HCOOH(ads) → CHOH(ads) + O(ads) on the Ni(111) surface by optB88-vdW//rev-vdW-DF2 (remark: not checked against measurements) → ΔE_rxn (species adsorbed separately) 0.16 eV
aqueous SiH-O at a corner of the cage Si4O6, whose other corners bear H, initial state, bond at the dash not yet attacked by ωB97M-V/SMD//B3LYP-D4 → WBI of the Si–O bond to the leaving group 0.71, partial charge on the central Si from IAO population analysis 1.65 e, leaving-oxygen IAO charge -1.01 e, highest occupied molecular orbital (HOMO) energy -12.012 eV, LUMO level (possibly a diffuse orbital) 0.923 eV
HF2⁻-mediated Si–N bond breaking in the Si(NH2)3-NHSiF3 cluster model of silicon nitride in water, explicit solvation by 3 further H2O, 1 mol dm⁻³ etchant, by an associative mechanism by PBE0-D3(BJ)/SMD//B3LYP-D4 (remark: this method missed its lab check; probably overstates the barrier, as another protonated group would leave first; ωB97M-V's Si-N barriers are far below those from measured etch rates) → Gibbs free energy barrier at 25 °C (largest rise from the reactants or any preceding minimum) 69.5 kJ mol⁻¹, per-bond log10 TST rate (rate in s⁻¹) for 1 M etchant at T = 25 °C 0.6
0.25 ML O(fcc)/Ir(111)-(2×2), C atom (bonded to H, N and C; one of 2 alike) of intact adsorbed pyridine, surface coverage 0.98 nm⁻² by RPBE ΔSCF on r2SCAN+rVV10 geometries (remark: not checked against measurements; at best metastable, as a reacted form is lower) → core-level C 1s binding-energy shift (relative to C bonded to H, N and C in gaseous pyridine, after adding the adsorbate-free surface's work function) -0.90 eV
the aqueous reaction H3PO4 + Nb(O)(OH)2(ONb(O)(OH)2) → P(O)(OH)2(ONb(O)(OH)2) + Nb(O)(OH)3, undissociated molecules at 1 mol/L in pure water, no explicit solvent by LC-ωPBE-D3(BJ)/SMD//B3LYP-D4 (remark: checked against only a few measurements) → ΔG_rxn at 25 °C -1.6 kJ mol⁻¹
gas-phase protolysis Ru(dmpd)2 + HCl → Ru(dmpd)Cl + Hdmpd, Hdmpd: 2,4-dimethyl-1,3-pentadiene, dmpd: 2,4-dimethylpentadienyl by ωB97M-V//ωB97X-D3(BJ) (remark: this method missed its lab check on transition metals' reaction enthalpies) → H(products) − H(reactants) at 298 K 79.1 kJ mol⁻¹, ΔG_r at 1 bar and 100 °C 42.1 kJ mol⁻¹, ΔG_r at 1 bar and 200 °C 33.1 kJ mol⁻¹, ΔG_r at 1 bar and 300 °C 24.4 kJ mol⁻¹, ΔG_r at 1 bar and 400 °C 16.0 kJ mol⁻¹
C in Fd-3m, Ga migration by the interstitial mechanism, path: the lowest for long-range travel along one line, charge +1 by r2SCAN meta-GGA (remark: a rival form or path lies close; this method missed its lab check) → ΔP_min, lowest principal value of the transition-state elastic dipole tensor less the orientational average of the ground-state one (P > 0 for expansion) -39.7 eV, middle eigenvalue of ΔP = P_saddle − ⟨P_ground state⟩, with ⟨ ⟩ the average over orientations (positive for lattice expansion) -9.4 eV, maximum eigenvalue of the elastic dipole difference P_saddle − ⟨P_gs⟩, with ⟨ ⟩ the average over orientations (positive = expansive) 44.8 eV
Al3Sc in Pm-3m, Ge_Sc at the (111) APB, 1/2[1-10] translation across the fault plane by PBEsol on rescaled r2SCAN geometries (VASP) (remark: not checked against measurements; the reference site may not be converged) → segregation energy at the site closest to the fault plane (negative = bound) -0.958 eV
cubic zinc-blende AlN with 8.33% of the cations substituted by Zn and 8.33% by Ti, unstressed, disorder represented by a single Al40Zn4Ti4N48 quasirandom cell by DFT-LDA (remark: not checked against measurements) → energy difference from the wurtzite phase, E − E_wurtzite 24.8 meV per formula unit
amorphous HfO2 bearing 6.7 OH groups per square nanometer, C atom (bonded to 4 C) of intact adsorbed tBuCOOH, surface coverage 0.84 nm⁻² by HSE06 ΔSCF on r2SCAN+rVV10 geometries (remark: its lab check passed, but had no case like this; one small patch, and a learned potential made the glass; at best metastable, as a reacted form is lower) → E_B(C 1s) (adsorbate-free surface E_vac = 0, calibrated to one experimental line) 290.66 eV
amorphous oxide of In and Zn in the atomic ratio 2:1, In atom (bonded to 4 O; to 5 O without the defect; 2.40 Å from the defect) at an O vacancy (charge 0; the missing O was bonded to 2 In and 2 Zn; nearest metals In at 1.7 Å, Zn at 2.2 Å, In at 2.4 Å, Zn at 2.6 Å and Zn at 3.3 Å) by LAK on r2SCAN geometries (remark: such values missed their lab check, which had only other elements; a learned potential made the glass) → ¹¹⁵In quadrupolar coupling constant C_Q 254 MHz
polar orthorhombic (Pca21) ZrO2 with Mg on 3.12% of the cation sites and compensating vacancies on 1.56% of the O sites, (111) film at 0% biaxial strain, one quasi-random Zr31MgO63 cell by r2SCAN+rVV10 → cell volume normalized per cation site 33.93 Å3, mean polar shift of the anions from ideal fluorite positions 0.272 angstrom, in-plane film stress, averaged over the two in-plane directions (tensile > 0) 0.3 GPa
OH-terminated α-quartz SiO2(0001) (geminal silanols, 9.7 OH/nm²), etch step (*O)2SiF2 + H2S(g) → (*O)SiF2(SH) + *OH (H2S breaking the Si-O back bond), 1.44 nm² surface cell by transition-state theory on HSE06-D3(BJ)//r2SCAN+rVV10 with a CCSD(T) cluster correction (remark: r2SCAN+rVV10 missed its lab check on barriers; a higher saddle may lie on the way) → log10 reaction rate (s⁻¹ per free site, from gas, 1 Torr, 25 °C) -30.9, log10 reaction rate (s⁻¹ per free site, from gas, 1 Torr, 250 °C) -17.0, log10 reaction rate (s⁻¹ per free site, from gas, 1 Torr, 600 °C) -9.5, log₁₀ of the surface reaction rate constant k (s⁻¹) from the adsorbed state at 25 °C -28.3, log₁₀ of the surface reaction rate constant k (s⁻¹) from the adsorbed state at 250 °C -11.4, log₁₀ of the surface reaction rate constant k (s⁻¹) from the adsorbed state at 600 °C -2.3
interfacial Mn in the Ir(111)/Si3N4(0001) coincidence interface (beta polymorph of Si3N4), 1 solute per 1.60 nm², 25:3 surface unit cell match, twist angle 30°, Si3N4 strain 3.2% and 3.2% by r2SCAN meta-GGA (remark: not checked against measurements; an idealized interface, with no sites tried inside the Si3N4) → fracture-surface segregation energy of a solute in Ir, from a bulk substitutional site to the Ir fracture surface, negative if bound -0.33 eV
Si(100)-(2×1) surface with one NH2 and one H per dimer (all NH2 on the same side of the dimer row), etch step (*Si)2(*SiH)Si(NH2) + HF(g) → (*Si)2SiF(NH2) + *SiH2 (HF breaking the Si-Si dimer bond), 1.18 nm² surface cell by r2SCAN+rVV10 → Si-F distance at the transition state (a bond that the reaction forms) 2.26 Å, Si-H distance at the transition state (a bond that the reaction forms) 1.74 Å, fluorine–hydrogen separation in the transition state for the bond that breaks 1.29 angstrom, scissile Si–Si bond length in the transition-state geometry 2.96 angstrom, lower-bound value of the transition structure's imaginary frequency 1001 1/cm
gas-phase dissociation AlMe(OH) → Al(OH) + CH3 by ωB97M-V//ωB97X-D3(BJ) (remark: not checked against measurements) → BDE at 0 K 1.27 eV
Pca2₁ HfO2 with 3.12% Sr on cation sites, compensated by vacancies on 1.56% of O sites, (111) layer under equibiaxial strain of -2%, one Hf31SrO63 special quasi-random cell, domain-wall-free switching through Pbcm with oxygen displaced across the cation layers by HSE06 on r2SCAN+rVV10 geometries → computed bandgap (at the transition state) 5.0 eV
Mo2N in I4_1/amd, aluminum diffusing by the vacancy mechanism, replacing molybdenum, with a molybdenum-site vacancy as its partner by RPBE on r2SCAN geometries (remark: not checked against measurements; the host's order may not be its lowest; the perfect host can distort, which makes this less sure; the ideal crystal is unstable in this method; activation energies built on it missed their lab check) → E_m along [010] 2.61 eV, upper limit on the migration energy for diffusion in all three dimensions 2.61 eV, highest saddle-point energy for solute jumps, relative to the most stable solute–vacancy pair 0.72 eV
bare tungsten(110), reaction Ru(tmm)(CO)3 → Ru(tmm)(CO)2* + CO* (Ru(tmm)(CO)3 = tricarbonyl(trimethylenemethane)ruthenium) at a full inhibitor layer of 3-hexyne (bound by hexyne → C6H9* + ½ H2; 3.4 per nm²), 1.48 nm² supercell by r2SCAN+rVV10 (remark: not checked against measurements) → reaction energy to the adsorbed products, relative to the separated reactants -0.08 eV
amorphous InGaZnO_x (In/Ga/Zn molar ratio 2/1/1), In atom (bonded to 6 O; to 5 O without the defect; 3.63 Å from the defect) at an O vacancy holding one H (charge +1; as H on metal; the missing O was bonded to 1 In, 1 Ga and 1 Zn; nearest metals Ga at 1.7 Å, Zn at 2.1 Å, In at 2.1 Å, In at 3.6 Å and In at 3.8 Å) by r2SCAN meta-GGA (remark: such values missed their lab check, which had only other elements; a learned potential made the glass) → ¹¹⁵In quadrupolar coupling constant C_Q 262 MHz, EFG asymmetry parameter η 0.71
N on O's site in amorphous In-Ga-Zn oxide (In:Ga:Zn = 2:2:1), at an O site originally bonded to Ga at 1.89 Å, In at 2.08 Å, In at 2.09 Å by HSE06 hybrid DFT (remark: a learned potential made the glass; not checked against measurements, and a related check on crystals missed; a single hole may be bound too weakly; one site in one model) → effective correlation energy U_eff -1.14 eV
gas-phase reaction ZrF4 + H2S → ZrF3(SH) + HF by PBE0-D3(BJ) → imaginary frequency of the transition state (absolute value) 439 1/cm, d_TS(S-H), breaking bond 1.651 angstrom, d_TS(Zr-F), breaking bond 2.187 angstrom, length of the incipient F-H bond at the first-order saddle point 1.137 angstrom, length of the incipient Zr-S bond at the first-order saddle point 2.669 angstrom
gas-phase reaction e + RuOCl → RuCl + O⁺ + 2e by CCSD(T)//ωB97X-D3(BJ) (remark: not checked against measurements; a large triples correction; a ground state's spin is unsure) → thermochemical threshold E_th(0 K) 18.32 eV
TaAs in I41md, free-standing 0.52 nm thick (100) film, 3 atomic layers, 300 K, current along [010], by projection on atomic spheres by r2SCAN meta-GGA → proportion of the total ballistic conductance G_bal on the Ta and As atoms of plane 1 from the top 34.9 %, proportion of the total ballistic conductance G_bal on the Ta and As atoms of plane 2 from the top 30.2 %
Ni5Al3 in Cmmm, 0.2 atomic percent excess aluminum, in the setting with a shorter than b by PBEsol + transition-state theory with r2SCAN vibrations (remark: the same calculation in r2SCAN missed its lab check on diffusion in compounds; a lower path may exist) → E_a of Al net-transport diffusivity (not tracer) at 300 °C, ∥ c 2.78 eV, log₁₀ of the c-axis Al diffusivity for net mass transport (not the tracer diffusivity) in cm²/s at 100 °C -39.6, log₁₀ of the c-axis Al diffusivity for net mass transport (not the tracer diffusivity) in cm²/s at 300 °C -26.9, log₁₀ of the c-axis Al diffusivity for net mass transport (not the tracer diffusivity) in cm²/s at 400 °C -23.1
Co in P6_3/mmc, non-close-packed step running along [1-100] on the (0001) surface, average over 8-fold coordinated Co atoms (neighbors within 2.92 Å) and both alternating single-layer steps on the unreconstructed stepped (11-26) surface with 3.7 Å wide terraces by DFT (PBEsol) → outward relaxation perpendicular to the vicinal surface relative to the bulk-terminated position -0.07 angstrom, mean bond-length relaxation (d − d_bulk)/d_bulk -1.7 %, centre of the occupied d band (ε_d − E_F) -2.03 eV, atomic magnetic moment 1.74 Bohr magnetons
hydroxylated monoclinic ZrO2(-111) surface (4.5 bridging OH/nm²), C atom (in C6H6N; bonded to H and 2 C, and to Zr of the surface) of the adsorbed product of the step OH* + aniline → NHPh* + H2O, surface coverage 0.75 nm⁻² by r2SCAN ΔSCF on r2SCAN+rVV10 geometries (remark: not checked against measurements; the product may have lower forms) → core-level C 1s binding-energy shift (relative to C bonded to H and 2 C in gaseous aniline, 1.39 and 1.40 Å from its heavy neighbours) -1.40 eV, initial-state part of the C 1s shift (relative to C bonded to H and 2 C in gaseous aniline, 1.39 and 1.40 Å from its heavy neighbours) -0.05 eV, final-state (screening) part of the C 1s shift (relative to C bonded to H and 2 C in gaseous aniline, 1.39 and 1.40 Å from its heavy neighbours) -1.35 eV
2H-MoSe2 (P63/mmc) with Br on 1.56% of the Se sites (5.0×10²⁰ cm⁻³), bulk layered crystal, periodic array of neutral dopants, at the undoped r2SCAN+rVV10 lattice, no spin-orbit coupling by r2SCAN on r2SCAN+rVV10 geometries (remark: not checked against measurements) → electron–dopant coupling strength (RMS matrix element × cell volume, Δk = 1.10 Å⁻¹, 0.02 eV from the CB edge) 46 eV Å³
a-InGaZnO4 model prepared by cooling at 270 K/ps, Ga atom (bonded to 4 O; 3.48 Å from the defect) at an O vacancy holding one H (charge -1; as H on metal; the missing O was bonded to 2 In and 2 Ga; nearest metals Ga at 1.8 Å, Ga at 2.3 Å, In at 2.5 Å, Zn at 3.4 Å and In at 3.5 Å) by LAK on r2SCAN geometries (remark: such values missed their lab check; a learned potential made the glass; the structure isn't a minimum in HSE06; it may ionize in a larger cell; metals trap two of the electrons, and in HSE06 such forms are almost never as stable as charge +1; includes a lasting rearrangement of the glass) → quadrupole interaction constant C_Q of the ⁷¹Ga nucleus 21.1 MHz
amorphous InGaZnO_x (In/Ga/Zn molar ratio 2/1/2), Zn atom (bonded to 6 O at 2.00 to 2.49 Å), defect-free, melt-quenched sample 3 by LAK on r2SCAN geometries (remark: such values missed their lab check; a learned potential made the glass) → ⁶⁷Zn quadrupole coupling C_Q (eQV_zz/h) 14.3 MHz
wurtzite AlN in P63mc, Tc on Al's site, charge 0, atom: N with 3 Al at 1.87 to 1.88 Å and 1 Tc at 1.99 Å, 2.0 Å from the defect by HSE06 ΔSCF on r2SCAN geometries (remark: such values missed their lab check) → N 1s core-level binding energy shift from the defect-free crystal -0.05 eV
interstitial B atom at the coincidence interface formed by the Al3Sc(111) and Ru(0001) surfaces, A = 0.87 nm² per solute, coincidence lattice of 3:13 surface meshes, azimuthal rotation 16.1°, Ru strained by 2.7% and 2.7% by r2SCAN meta-GGA (remark: not checked against measurements; an idealized interface, with no sites tried inside the Ru) → segregation energy at the most stable site, relative to an interstitial site in bulk Al3Sc (negative = favourable) -1.38 eV